DFT results

Sm2Ti2O5S2 in I4/mmm, N on S's site | r2SCAN with HSE06 band edges (remark: further charges may be stable) | classical energy barrier to non-radiative electron capture by the defect in charge state 0 0.26 eV
RbAuBr6 in P-1 | r2SCAN+rVV10 | principal EFG component Vzz at the Au site -5.76 ×10²¹ V/m² | EFG asymmetry (Au) 0.97
BaAu2SnSe4 in Ama2 | r2SCAN+rVV10 | magnitude of e²qQ/h at the Au site 396 MHz | highest Au NQR frequency 212 MHz
VMoAs4 in Cm | DFT-r2SCAN | spin-wave stiffness 357 meV Å² | exchange stiffness constant 1.0 pJ/m
kyawthuite (bismuth antimonate), lead-on-bismuth substitution (Pb_Bi) | r2SCAN with HSE06 band edges | classical energy barrier to non-radiative electron capture by the defect in charge state 0 2.02 eV
KAgP2O6 in P21/c, at 300 K | DFT-r2SCAN | median mean free path (MFP) of heat-conducting phonons 3.1 nm
Y2BeO4 in Pnma, p-type carriers | HSE06+SOC | maximum PF/τ at 600 K 18 ×10¹⁰ W/(m K² s)
Pd2AuGa2 in P4/mbm, 197Au Mössbauer effect | DFT-r2SCAN | ΔEQ(Au) 0.08 mm/s | principal EFG component Vzz at the Au site 0.78 ×10²¹ V/m² | EFG asymmetry (Au) 0.00
Sr2RhTaO6 in I4/m, vanadium-on-rhodium substitution, in the growth that favours it most | r2SCAN with HSE06 band edges | formation energy in the +2 charge state with the Fermi level at the valence band maximum -1.49 eV | formation energy in the +1 charge state with the Fermi level at the valence band maximum -0.27 eV
potassium hexafluorotitanate in P63mc, p-type carriers | HSE06+SOC (remark: The holes are so heavy that they may hop rather than move in bands, which the calculation assumes) | maximum PF/τ at room temperature 11 ×10¹⁰ W/(m K² s) | maximum PF/τ at 600 K 12 ×10¹⁰ W/(m K² s) | maximum PF/τ at 900 K 12 ×10¹⁰ W/(m K² s)
SrLaAgAu in Amm2 | DFT-r2SCAN | magnitude of e²qQ/h at the Au site 222 MHz | highest Au NQR frequency 126 MHz
amorphous Sb22S60Se18 | DFT-r2SCAN | static dielectric constant ε0 10.390
KZr2F8 in C2/m | DFT-r2SCAN | spin-wave stiffness 212 meV Å² | exchange stiffness constant 0.62 pJ/m
Mn3O4F2 in P21/c | DFT-HSE06 | theoretical direct band gap 1.29 eV
Sm2(CN2)3 in C2/m, at 600 K | DFT-r2SCAN | percent of heat-carrying phonon scattering due to four-phonon processes 14
aluminum antimonide (110) (F-43m)/bismuth indate (010) (Pna21) heterojunction | r2SCAN+rVV10 with HSE06 band edges | ΔEc (film relative to the substrate) 0.25 eV